Fr2NaCu2Cl6 in C2/m / r2SCAN+rVV10 / volume: 28.5 A^3/atom
Cu5GeZn2 in I4/mmm, #139 / DFT (r2SCAN) / volume: 12.4 A^3/atom
Au8SiZn2 in Immm, #71 / DFT (r2SCAN) / volume: 17.1 A^3/atom
La8MgGa2 in Immm / DFT (r2SCAN) / volume: 31.6 A^3/atom
Ca2CeN4Ta in P2/m, #10 / DFT (r2SCAN) / volume: 13.8 A^3/atom
MgOScZr2 in P4/mmm, #123 / DFT (r2SCAN) / volume: 18.0 A^3/atom
BaTl2 in P63/mmc, #194 / DFT (r2SCAN) / volume: 34.6 A^3/atom
Cu2GaIr in F-43m, #216 / DFT (r2SCAN) / volume: 12.9 A^3/atom
Ta2Fe21B6 in Fm-3m / DFT (r2SCAN) / volume: 10.6 A^3/atom
NaNp2Cl8 in C2/m / r2SCAN+U / volume: 29.7 A^3/atom
CuGa2Mg3 in Ibam, #72 / DFT (r2SCAN) / volume: 18.2 A^3/atom
As4Fe3Mn in Pm, #6 / DFT (r2SCAN) / volume: 14.7 A^3/atom
C13H14N2O3 in P-1, #2 / r2SCAN+rVV10 / volume: 9.0 A^3/atom
Y5Co2Sn in I4/mcm / DFT (r2SCAN) / volume: 25.3 A^3/atom
Ba3CuO8Ti2 in C2/m, #12 / DFT (r2SCAN) / volume: 15.5 A^3/atom
Ba3Pd4Cu4 in I-43m / DFT (r2SCAN) / volume: 22.2 A^3/atom